Simulation summary

polar orthorhombic (Pca21) Hf0.5Zr0.5O2 with Ge on 3.12% of the cation sites and Ti on 3.12% of the cation sites, stress-free cell, one SQS of composition Hf15Zr15GeTiO64, uniform +P to -P reversal, polar ↔ spacer layers by r2SCAN+rVV10 (remark: not checked against measurements) -> energy of the reversed state relative to the start, with the dopants left in place -0.9 meV per formula unit, spontaneous polarization (half the charge switched along c) 48.9 μC/cm²